First-principles data

[harmonic transition-state theory on rev-vdW-DF2] the reaction Ta(CH3CH(CH2)CH3)Cl4* → TaCl4* + CH3CH(CH2)CH3* on Al-terminated Al3Ta(110) (remark: this method missed its lab check on barriers; the program warned about an electronic state): log₁₀(k_−1/s⁻¹), reverse step, per site with θ = 1 for each reacting adsorbate, T = 300 °C = -1.2
[RPBE on rescaled rev-vdW-DF2 geometries] Ge in place of one Ni atom 4.0 Å below the Ni/Si-terminated NiSi(111) surface, axes b < a < c (remark: the same calculation in rev-vdW-DF2 missed its lab check on pure metals): incorporation energy of Ge in place of Ni with respect to crystalline Ge and ferromagnetic crystalline Ni = 2.87 eV
[RPBE-D3//r²SCAN+rVV10] aniline adsorbed on β-Si3N4(0001) with 6.0 OH and 6.0 NH per nm², non-dissociative adsorption, θ = 0.67 nm⁻² (remark: not checked against measurements; the surface is metastable, as it has a lower form): adsorption energy E_ads (negative = exothermic) = -0.72 eV
[RPBE on r²SCAN geometries] Al2O3 (aluminium oxide), O PKA, corundum phase, 190 atoms, 0 K, one run, recoil atom 4-fold coordinated by Al, initial kinetic energy 22.6 eV, directed at ≈3° to [-1010] and 48° to the vector toward a coordinating atom, along a line passing 0.1 Å from the O atom 2.5 Å in front (remark: not checked against measurements): highest potential energy of any trajectory frame, referenced to the ideal crystal = 16.98 eV
[r²SCAN] Ir (space group Fm-3m), free-standing 1.09 nm thick (110) film, 8 atomic layers, with 9.5 O atoms/nm² adsorbed in an ordered layer on the top face (remark: this method missed its lab check on elements' work functions): (Φ_top + Φ_bottom)/2 = 6.08 eV
[GGA-PBEsol] monoclinic (P21/c) Hf0.5Zr0.5O2 with Gd on 3.12% of the cation sites, Sc on 3.12% of the cation sites and compensating vacancies on 1.56% of the O sites, stress-free, one quasi-random Hf15Zr15GdScO63 cell (remark: not checked against measurements): E − E_Pca2_1 = -50.5 meV per formula unit
[CCSD(T)//ωB97X-D3(BJ)] reaction NbI2(g) + e⁻ → NbI⁻(g) + I(g) (remark: not checked against measurements; a ground state's spin is unsure): minimum energy thermochemically required for the reaction at 0 K = 2.29 eV
[harmonic transition-state theory on optB88-vdW//rev-vdW-DF2] elementary step CH2C(O)CHC(CH2)O* + * → CH2C(O)CHCO* + CH2* on Ni(111) (remark: the same calculation in rev-vdW-DF2 missed its lab check on barriers): log10 of the forward rate coefficient in s⁻¹ at 200 °C = 3.7, log10 of the forward rate coefficient in s⁻¹ at 300 °C = 5.4, log10 of the forward rate coefficient in s⁻¹ at 400 °C = 6.7, log₁₀(k_−1/s⁻¹), reverse step, per site with θ = 1 for each reacting adsorbate, T = 300 °C = 8.0
[r²SCAN] Al3Zr (space group I4/mmm), interstitial Cl, D023 structure (remark: a host atom left its site as it relaxed): defect relaxation volume (200-site supercell) = 25.7 Å^3, shortest defect–Al distance = 2.21 Å, Bader charge of the Cl defect atom = -1.34 e
[B2GP-PLYP-D3(BJ)//ωB97X-D3(BJ)] gas-phase dissociative electron attachment e⁻ + MoO2Cl(NMe2) → MoO2(NMe2)⁻ + Cl (remark: not checked against measurements): minimum energy thermochemically required for the reaction at 0 K = 3.07 eV
[r²SCAN+rVV10] rearranged hydroxylated h-La2O3(0001) (OH-terminated) + 5.0 adsorbed HF/nm², surface area of 1.20 nm² per cell (remark: a rebuilt layer, which a real surface needn't reach; from a provisional projection): ICOHP averaged over the bonds from added F to its La neighbours (3 bonded, one or more over 0.6 Å higher than the F) = -2.27 eV, mean F–La bond index ICOBI for added F located more than 0.6 Å below the topmost of its 3 bonded La = 0.25
[optB88-vdW//r²SCAN+rVV10] a-SiO2 with an OH site density of 4.1 sites/nm², Mo(CO)6 adsorbed on a full inhibitor layer of butanoic acid (bound by nPrCOOH + OH* → C4H7O2* + H2O; 3.4 per nm²), less one molecule per cell,, A = 1.45 nm² per cell (remark: not checked against measurements; one patch of a glass that a learned potential made; the slab has a lower form): molecular ΔE_ads (negative for binding) = -0.89 eV
[r²SCAN-D4/SMD//B3LYP-D4] Si–O bond cleavage in the silicon oxynitride cluster model Si(NHSiH3)2(OH)-OSiH3 by HF together with H3O⁺ in aqueous solution, with 3 extra water molecules treated explicitly, 1 mol L⁻¹ preassembled etchant, via an associative pathway (remark: this method missed its lab check; the change with temperature is unreliable): log10 of the per-bond transition state theory rate in s⁻¹ at 80 °C with 1 M preformed etchant complex = 6.6
[LC-ωPBE-D3(BJ)/SMD//B3LYP-D4] scission of the Si-N bond of SiF3-N(SiH3)2 (a Si3N4 model cluster) by NH2O⁻ in aqueous solution, associative pathway, 3 additional explicit waters, etchant concentration 1 mol/L (remark: this method missed its lab check; rough, as its top isn't a saddle; ωB97M-V's Si-N barriers are far below those from measured etch rates): Gibbs free energy barrier at 25 °C (largest rise from the reactants or any preceding minimum) = 280.6 kJ mol⁻¹, log10 of the pseudo-first-order Eyring rate constant per bond in s⁻¹ at 25 °C and 1 mol/L etchant = -36.4
[LAK on r²SCAN geometries] amorphous phase of In-Ga-Zn-O with 2:1:3 cation stoichiometry, In atom (bonded to 5 O; 2.66 Å from the defect) at interstitial H (charge -1; as a hydroxyl; nearest metals Zn at 2.5 Å, Zn at 2.5 Å, Zn at 2.6 Å, In at 2.7 Å and In at 2.7 Å) (remark: such values missed their lab check, which had only other elements; a learned potential made the glass; metals trap two of the electrons, and in HSE06 such forms are almost never as stable as charge +1; includes a lasting rearrangement of the glass): QCC C_Q for In-115 = -309 MHz
[DFT-LDA] Ga-Gd co-doped wurtzite AlN with 8.33% Ga and 8.33% Gd on the cation sites, fully relaxed, single Al40Ga4Gd4N48 SQS (remark: not checked against measurements): lattice constant a = 3.152 Å, c lattice parameter = 5.031 Å
[scalar-relativistic Hartree-Fock] isolated neutral F–As diatomic system, energies in the center-of-mass system, collision at zero impact parameter, lowest state found (remark: not checked against measurements): minimum internuclear distance at a collision energy of 1000 eV = 0.4198 Å, minimum internuclear distance at a collision energy of 3000 eV = 0.2738 Å
[HSE06 (relaxed in HSE06)] interstitial H in amorphous In-Ga-Zn-O with an In:Ga:Zn atomic ratio of 3:1:1, 168-atom supercell, sample 6 (remark: a learned potential made the glass; not checked against measurements; the RPA puts such levels lower in energy): depth of the (+1/-1) level below the conduction band edge with each charge state at its most stable site and only the hydride counted at -1 = -1.16 eV, defect level +1/-1 below EC (positive = below the CBM), with each charge state at its minimum-energy site = -0.61 eV
[r²SCAN+rVV10] hydroxyl-terminated cubic bixbyite In2O3(111) carrying 3.4 bridging OH groups per nm², after 3.4 OH groups per nm² were each replaced by one F, surface area of 1.78 nm² per cell (remark: from a provisional projection): mean F-In ICOHP for added F bonded to 2 In = -2.94 eV, mean F-In bond order (ICOBI) for added F bonded to 2 In = 0.31
[r²SCAN] C54 TiSi2(001) / 4 atomic planes of bcc Ta(110) / C54 TiSi2(001) junction, layer sequence from the bottom, lattice-matched with 4:10:4 surface cells, maximum strain of 1.2%, close-packed rows rotated 4° and 4°, each relative to the crystal below, lattice parameters a < b < c (remark: this method missed its lab check; an idealized interface; it has moments that may be an artifact): adhesion energy Wad between the Ta film and the top TiSi2 = 4.27 J m⁻²
[HSE] Si vacancy near the interface of SiO2 on 4H-SiC(11-20), at a depth of 6.8 Å in the 4H-SiC from interface 2, site bound to 4 C (remark: one site in one model; the defect moves or rebonds away from this site): net spin magnetic moment in charge state 0 = 2 μ_B, d_min(C–C) across the vacancy, q = 0 = 1.56 Å, Hirshfeld spin moment of the C atom carrying the most spin, charge state 0 = 0.48 μ_B
[HSE] missing O atom with F added, near the boundary of amorphous Al2O3 on amorphous InGaZn4O7, a-Al2O3 side of interface 1, d = 5.2 Å (remark: one site in one model): net spin magnetic moment in charge state +1 = 0.00 μ_B, shortest interatomic distance from the F atom to a bonded neighbour, Al, charge state +1 = 1.798 Å, intrinsic atomic orbital (IAO) partial charge of F in charge state +1 = -0.48 e
[r²SCAN] wurtzite AlN (space group P63mc), Si on N's site, in its lowest form at each charge (remark: not checked against measurements): relaxation volume in charge state 0 = 18.2 Å^3, dE_f/dε for biaxial strain in the (001) plane, tension positive, q = 0 = -342 meV/%, dE_f/dε for uniaxial stress ∥ [100] (ε > 0 in tension, q = 0, min. over orientations) = -158 meV/%, highest slope of formation energy vs. tensile strain among defect orientations, uniaxial stress along [100], charge 0 = -104 meV/%
[harmonic transition-state theory on rev-vdW-DF2] *CCN → *C2 + *N over Ru(0001) (remark: this method missed its lab check on barriers): log10 of the forward rate coefficient in s⁻¹ at 200 °C = 1.2, log10 of the forward rate coefficient in s⁻¹ at 300 °C = 3.1, log10 of the forward rate coefficient in s⁻¹ at 400 °C = 4.4, log₁₀(k_−1/s⁻¹), reverse step, per site with θ = 1 for each reacting adsorbate, T = 300 °C = -4.2
[ωB97M(2)//PBE0-D3(BJ)] the gas-phase reaction Si(NiPr2)(OMe)3 → Si(NHiPr)(OMe)3 + propene (remark: not checked against measurements): HTS − H_reactants at 298 K, single step = 292.0 kJ mol⁻¹
[r²SCAN] Rh (space group Fm-3m), under a constant hydrostatic tension of 2 GPa, in tension along [100], other stresses relaxed, stress and strain counted from the hydrostatic state (remark: run without spin, though a magnetic state lies lower at the highest stress): lateral strain in the [010] direction at 1% elongation = -0.3 %, lateral strain in the [010] direction at 2.5% elongation = -0.7 %, lateral strain in the [010] direction at 5% elongation = -1.3 %, lateral strain in the [010] direction at 7.5% elongation = -1.9 %, lateral strain in the [010] direction at 10% elongation = -2.4 %
[TASK on r²SCAN+rVV10 geometries] (001)-oriented polar orthorhombic ZrO2 (space group Pca2_1) between short-circuited carbon-terminated TaC(111) electrodes, 8 cation layers, rock-salt TaC strained to match the film, abrupt interfaces, single domain, polarization referenced to cubic fluorite (remark: the same calculation in HSE06 missed its lab check; an electrode reconstructed): φBn at the interface where P points from the electrode into the film = 2.37 eV, electron SBH at the interface on the head side of the polarization vector = 2.40 eV, p-type SBH (polarization away from the interface) = 2.80 eV, hole barrier Φh at the interface with positive bound polarization charge = 2.77 eV
[PBE0-D3(BJ)] the gas-phase reaction Te(NHMe)2 → TeH(NHMe) + HN=CH2 (remark: not checked against measurements): HTS − H_reactants at 298 K, single step = 186.9 kJ mol⁻¹, STS − S_reactants at 298 K and 1 bar, single step = -1 J/(mol K)
[HSE06 on r²SCAN geometries] amorphous InGaZnO4 (cooled at 3 K/ps), Ga atom (bonded to 4 O at 1.83 to 1.89 Å), defect-free, quenched sample 2 (remark: such values missed their lab check; a learned potential made the glass): ⁷¹Ga quadrupole coupling constant (C_Q) = -6.4 MHz
[optB86b-vdW on r²SCAN geometries] WSi2 (tungsten silicide) (space group I4/mmm, tetragonal), Li in solid solution, rich limits from the elemental reference phases or the onset of spontaneous vacancy formation, neglecting secondary compound phases (remark: the same calculation in r2SCAN missed its lab check; may not be converged with the cell's size; this route is in doubt): equilibrium activation energy for diffusion by the Si vacancy mechanism, relative to its most stable site (W-rich limit) = 2.27 eV, activation energy for Si-vacancy-mediated diffusion at equilibrium under Si-rich conditions, referenced to the most stable site = 2.73 eV
[HSE06 + one-dimensional multiphonon theory] monoclinic hafnium dioxide (space group P21/c, monoclinic), Mg replacing Hf (MgHf), total magnetization (μB): 2 for q = +2, 1 for q = +1 (remark: the same atoms are lower as another defect; the host also self-traps holes; from an extrapolated curve; such values missed their lab check badly, and real capture can be far faster): direct MPE hole capture cross section at 300 K (initial charge +1) = 1.9e-19 cm², direct MPE hole capture cross section at 150 K (initial charge +1) = 5.3e-22 cm², direct MPE hole capture cross section at 450 K (initial charge +1) = 2.6e-18 cm², hole capture coefficient Cp at 300 K by direct multiphonon capture, initial charge state +1 = 1.3e-12 cm³/s, thermal activation energy of σp near 300 K, hole capture by the defect in charge state +1 = 0.19 eV
[rev-vdW-DF2] gamma-Co2Zn11 (remark: only collinear orders in a small cell were searched): total magnetic moment per formula unit = 0.57 μ_B, site magnetic moment (max.) = 0.26 μ_B